compound, space group, system, method, remark, result
hydroxylated α-Al2O3(0001) with 15.3 bridging OH/nm², -, "reaction O-H* + Fe(iPr-amd)2 → O-Fe(iPr-amd)* + HiPr-amd (first ligand exchange; iPr-amd = N,N'-diisopropylacetamidinato), periodic surface cell, 1.37 nm²", r²SCAN+rVV10, crowded by its periodic images, Bader charge on the reacting O atom in the transition state -1.52 e; Bader charge on the reacting H atom in the transition state 0.56 e; Bader charge on the reacting Fe atom in the transition state 1.36 e
amorphous In-Ga-O with In:Ga = 1:1, -, "O atom (bonded to 1 In and 2 Ga; 2.48 Å from the defect) at an O vacancy (charge 0; the missing O was bonded to 3 In and 1 Ga; nearest metals In at 1.7 Å, Ga at 1.8 Å, In at 2.2 Å, In at 2.6 Å and Ga at 3.0 Å)", r2SCAN, not checked against measurements; a learned potential made the glass; with the core hole its sign may differ, "O 1s binding energy shift without final-state effects, relative to the O average in the defect-free film 0.04 eV; ΔE_B(O 1s, initial state) with respect to the same site in the defect-free cell 0.23 eV"
monoclinic HfO2, P21/c, "W on Hf's site next to interstitial H, charge 0, spin 1/2, about C1 symmetry, nucleus: W with 1 H at 1.64 Å and 7 O at 2.01 to 2.23 Å, part of the defect and with the most spin", DD-PBE0 on HSE06 geometries, -, Voronoi spin population of the atom 0.777 electrons
wurtzite GaN, -, "defect pair of a boron-on-gallium substitution and a lithium-on-gallium substitution, charge -1, C1 symmetry, local vibrational mode: the highest of 9", r2SCAN, may lie within the host's longitudinal optical band, wave number within the harmonic approximation 783 cm^-1; harmonic vibrational frequency with the defect's ¹¹B replaced by ¹⁰B 802 cm^-1
reaction HI* → H* + I* on Ru(0001) precovered with 2.9 tmm per nm², -, "1.02 nm² cell, tmm: trimethylenemethane", r²SCAN+rVV10//rev-vdW-DF2, the same calculation in rev-vdW-DF2 missed its lab check on clean surfaces' barriers, activation energy (E_a) relative to the adsorbed reactant state 0.09 eV; reverse activation barrier from the separately adsorbed products 2.71 eV
SiHCl2 adsorbed on Ni-terminated δ-Ni2Si(100) (axes b < a < c) precovered with 2.9 PF3 per nm², -, 1.05 nm² cell, rev-vdW-DF2, "this method missed its lab check on clean surfaces; the layer rearranges into a higher form than its reference, and a lower one may exist", "ΔE_f (vs. HCl(g), SiH4(g), H2(g)) -3.17 eV; coverage-induced change in adsorption energy from the clean surface (positive if weaker) 0.21 eV"
zinc-blende ZnS, F-43m, "P on S's site, net spin 1 μB at charge 0 and 0 μB at charge -1", DD-r²SCAN, "such barriers missed their lab check, and real ones can be far lower", "electron capture barrier E_b (classical, CCD, initial charge state q = 0) 1.65 eV; hole capture barrier from Marcus theory (initial charge state -1) 0.15 eV"
hydroxylated (-111) face of monoclinic-phase ZrO2 bearing 4.5 bridging OH groups per square nanometer, -, "surface O atom (bonded to H and Zr, and to Si of the adsorbate; 0.9 Å above the adsorbate-free surface's top heavy atom) beside intact adsorbed Si(nPr)Cl3, surface concentration Γ = 0.75 nm⁻²", r²SCAN ΔSCF on r²SCAN+rVV10 geometries, "its lab check passed, but had no case like this; partly dissociated, with a bond stretched by over 18%; at best metastable, as a reacted form is lower; a bond of the surface opens", "O 1s core ionization energy (relative to the vacuum level of the surface with no adsorbate, calibrated using one experimental peak) 537.20 eV; oxygen 1s core-electron binding energy shift (ΔCEBE) from the same level in the substrate 2.54 eV; initial-state contribution to the O 1s core-level shift relative to the substrate peak 1.19 eV; ΔBE_final(O 1s) vs. substrate peak 1.35 eV"
the reaction MoH2Cp2* → MoH2(Cp)* + (Cp)* on Mo(321) precovered with 6.6 CO per nm², -, 1.67 nm² cell, harmonic transition-state theory on optB88-vdW//rev-vdW-DF2, "the same calculation in rev-vdW-DF2 missed its lab check on clean surfaces' barriers; the barrier may be too high, as the path starts above the reactants' lowest state; may be too fast, as any rise to the separated fragments isn't counted", "log₁₀ of the reaction probability per gas-surface collision at 300 °C, without blocking by the layer 0.0"
4H-SiC, P63mc, "S on C's site next to interstitial N, 4H polytype, charge -1, on the C site with 4 Si at 1.88 to 1.90 Å, atom: N with 4 Si at 1.76 to 1.82 Å, part of the defect", PBEsol ΔSCF on r²SCAN geometries, such values missed their lab check, N 1s core-level binding energy shift relative to substitutional N on the C site in charge state +1 -4.64 eV
dissociation of adsorbed Hf(NH3)F into adsorbed Hf(NH3) and F on the Hf/N-terminated HfN(100) surface, -, -, r²SCAN+rVV10//rev-vdW-DF2, the same calculation in rev-vdW-DF2 missed its lab check, activation energy (E_a) relative to the adsorbed reactant state 0.94 eV
W(100) + 20.0 F/nm² (adsorbed on the bare surface), -, "removal of one surface atom as WF6(g), 0.80 nm^2 surface supercell", rev-vdW-DF2//r²SCAN+rVV10, "not checked against measurements; a rebuilt layer, which a real surface needn't reach; an upper bound; r2SCAN+rVV10's magnetism here may be an artefact", "removal energy at the easiest site found, with any ligands taken from the surface 0.16 eV"
excess Ti atom in non-crystalline Ru72B28, -, "initially placed in the largest voids and relaxed, averaged over sites", PBEsol on r²SCAN geometries, not checked against measurements; a learned potential made the glass, solution energy with bulk titanium as the reference state -0.97 eV
Si–O bond cleavage in SiF3-OZr(OH)3 (zirconium silicate cluster model) by H3PO4 in aqueous solution, -, "3 additional explicit water molecules, 1 M etchant, associative mechanism", r²SCAN-D4/SMD//B3LYP-D4, "this method missed its lab check; no saddle was found, so a constrained structure stands in for it; includes the metal's uptake of water; the metal may hold too few waters; forms with a further bridge, which can be much lower, were left out", "G_rel of the 3rd TS (Si-O bond-breaking step, T = 25 °C, zero at isolated reactants) -0.8 kJ mol⁻¹"
amorphous Ga-Zn-O with Ga:Zn = 1:2, -, "Zn atom (bonded to 4 O and 1 H; to 4 O without the defect; 1.78 Å from the defect) at an O vacancy holding one H (charge +1; as H on metal; the missing O was bonded to 4 Zn; nearest metals Zn at 1.7 Å, Zn at 2.0 Å, Zn at 2.2 Å, Zn at 2.7 Å and Zn at 3.2 Å)", r2SCAN, "not checked against measurements; a learned potential made the glass; without the cell's charged background, about 0.2 eV higher per unit of positive charge; with the core hole its sign may differ", "Zn 1s binding energy shift without final-state effects, relative to the Zn average in the defect-free film 0.47 eV; ΔE_B(Zn 1s, initial state) with respect to the same site in the defect-free cell 0.69 eV"
InP (F-43m) at a substitutional Tl doping level of 3.1×10²⁰ cm⁻³ (In-site dopant fraction x = 1.56%), -, "non-SOC calculation, ordered array of charge-neutral dopants, undoped r2SCAN+rVV10 cell parameters", r2SCAN, not checked against measurements, no. of free carriers per dopant (host conduction or valence band) 0.00
the gas-phase dissociative ionization e⁻ + CoCp(C4H6) → Co(C4H6) + Cp⁺ + 2 e⁻, -, ligand: butadiene, r²SCAN-D4//ωB97X-D3(BJ), not checked against measurements; the double hybrid and the other functionals disagree; a ground state's spin is unsure, thermodynamic energy threshold E_thr at 0 K 12.42 eV
wurtzite GaN with Be on 16.7% of the cation sites and Hf on 16.7% of the cation sites, -, "stress-free, one quasi-random Ga32Be8Hf8N48 cell, uniform polarization reversal through the layered hexagonal structure", HSE06 on r²SCAN+rVV10 geometries, not checked against measurements, polarization reversal barrier 292.3 meV per formula unit
oxidative addition Ir(CH2CHCH2)(CO)2(g) + CH3CH2I(g) → Ir(CH2CHCH2)(C2H5)I(CO)2(g), -, -, PBE0-D3(BJ)//ωB97X-D3(BJ), the same calculation in ωB97M-V missed its lab check on transition metals' reaction enthalpies; the path may end in a higher isomer of the product, enthalpy of reaction at 298 K -83.6 kJ mol⁻¹
(2×2)-O_fcc/Ir(111) at θ_O = 0.25, -, "reacted NbCl5 (split into Cl4Nb (on Ir and O) and Cl (on Ir)), surface concentration Γ = 0.98 nm⁻²", r²SCAN on r²SCAN+rVV10 geometries, other products may be lower, work function after adsorption 6.23 eV
ZnF2 (110) with one ZnF2 unit added, -, "reaction Zn* + 2 F* + 2 H(Me2amd)(g) → Zn(Me2amd)2(g) + 2 HF(g) (Me2amd = N,N'-dimethylacetamidinate) at the added Zn atom (originally bonded to 5 F), 1.65 nm^2 surface supercell", RPBE//r²SCAN+rVV10, r2SCAN+rVV10 missed its lab check on which materials etch, energy of the overall reaction per atom removed 1.05 eV
BN, F-43m, "Mg on B's site next to O on N's site, charge 0, atom: N with 3 B at 1.50 to 1.51 Å and 1 Mg at 1.82 Å, 1.8 Å from the defect", PBEsol ΔSCF on r²SCAN geometries, such values missed their lab check, "E_B(N 1s) − E_B(N 1s, perfect crystal) -1.39 eV"
HfO2/SiO2 (IL)/Si(001), -, Si atom (bonded to 4 O at 1.60 to 1.63 Å; 3.9 Å from the defect's centre; 1.7 Å into the amorphous SiO2 from the SiO2/HfO2 interface nearest the channel's upper face) at interstitial O (charge 0; 1.1 Å into the amorphous SiO2 from the Si/SiO2 interface at the channel's upper face) in a stack, HSE06, one small model of the interface; atoms move off their sites, IAO-derived net atomic charge q(Si) in the ground state 1.80 e
non-polar orthorhombic (Pbcn) HfO2 with Ti on 6.25% of the cation sites, -, "clamped to the polar phase's (001) plane at +2% biaxial strain, in its own lowest orientation, one quasi-random Hf30Ti2O64 cell", LDA, not checked against measurements, "minimum pseudocubic lattice parameter 5.057 angstrom; pseudocubic lattice parameter b_pc, with a_pc ≤ b_pc ≤ c_pc 5.273 angstrom; largest pseudocubic lattice parameter 5.450 angstrom"
OSG (SiCOH) with one methyl group per Si atom (modeled as Si22C22O33H66), -, "reaction Si-O + H2S → Si-SH + H-O of one molecule with one Si-O bond, single site chosen for low product energy, bond length: 1.65 Å, attacked Si coordination: 3 O + 1 C, leaving O coordination: 2 Si, bond angle at that O: 128°", PBE0-D3(BJ) on r²SCAN+rVV10 geometries, the same calculation in r2SCAN+rVV10 missed its lab check on reaction energies; the glass is a bond-switching model, "net reaction energy E_rxn (reference: molecule in vacuum and empty glass matrix, negative values favorable) -0.02 eV"
aqueous-phase ligand substitution step [Ba(H2O)9]²⁺ + NH3 ⇄ [Ba(NH3)(H2O)8]²⁺ + H2O, -, -, PBE0-D3(BJ)/SMD//B3LYP-D4 with no outer waters, the same calculation in ωB97M-V/SMD missed its lab check; the method's mean absolute error on like measurements is 10.0 log units, log₁₀ K_bind (25 °C) 0.3
bare (110)-oriented RuAl surface, -, "ordered monolayer of the amine C12H27N (R-NH2 → RNH2*, R = dodecyl)", BEEF-vdW on rev-vdW-DF2 geometries, "not checked against measurements; r2SCAN+rVV10's magnetism here may be an artefact; a small difference, which magnifies errors", reaction energy per additional molecule as coverage goes from 3.19 to 3.99 nm⁻² (negative if favourable) -0.8 eV; reaction energy per additional molecule as coverage goes from 3.99 to 5.32 nm⁻² (negative if favourable) -1.0 eV
O vacancy near the HfO2/SiO2/Si0.5Ge0.5(001) interface (Si0.5Ge0.5 strained to Si), -, "0.3 Å into the Si0.5Ge0.5 from interface 1, the upper (001) face of Si0.5Ge0.5 against SiO2, total charge +1, reaction: Si-H-Si → Si-Si + H on a nearby anion", HISS + transition-state theory with a kT/h prefactor, one path at one site in one model; not checked against measurements, log10 of the ZPE-corrected forward rate constant in s⁻¹ at 125 °C -16.9; log10 of the ZPE-corrected forward rate constant in s⁻¹ at 400 °C -4.5
melt-quenched amorphous InGaZnO4 (quench rate 3 K/ps), -, "H atom (neighbours Ga at 1.70 Å (which has 3 O), Zn at 1.79 Å (3 O), In at 2.41 Å (5 O); nearest O at 2.76 and 2.84 Å) at an O vacancy holding one H (charge +1; as H on metal; the missing O was bonded to 1 In, 1 Ga and 1 Zn; nearest metals Ga at 1.9 Å, Zn at 1.9 Å, In at 2.2 Å, Ga at 3.5 Å and Ga at 3.5 Å)", r2SCAN, "such values missed their lab check, which had only other elements; a learned potential made the glass", quadrupolar coupling C_Q(²H) 0.056 MHz; asymmetry parameter η of the electric field gradient tensor 0.58
step Rh(C8H12)* → Rh* + C8H12* on Rh(100), -, "cod: 1,5-cyclooctadiene", r²SCAN+rVV10//rev-vdW-DF2, "the same calculation in rev-vdW-DF2 missed its lab check; the path may rise further; only an estimate, as no saddle converged", activation energy (E_a) relative to the adsorbed reactant state 1.46 eV
W2C, "P-31m, no. 162", "Ge dissolved, chemical-potential range limited by precipitation of the pure elements or by vacancies forming spontaneously, without other compounds as competing phases", RPBE on r²SCAN geometries, the same calculation in r2SCAN missed its lab check, "activation energy for W-vacancy-mediated diffusion at equilibrium under W-rich conditions, referenced to the most stable site 3.16 eV; C-rich equilibrium activation enthalpy of diffusion via V_W, with its most stable site as the zero of energy 3.11 eV"
(110)-oriented MgF2 surface, -, "reaction Mg* + 2 F* + 2 CH3OH(g) → Mg vacancy + Mg(OCH3)2(g) + 2 HF(g) at a top Mg atom (originally bonded to 5 F), 1.58 nm^2 surface supercell", ωB97M-V//r²SCAN+rVV10, r2SCAN+rVV10 missed its lab check on which materials etch, energy of the overall reaction per atom removed 7.29 eV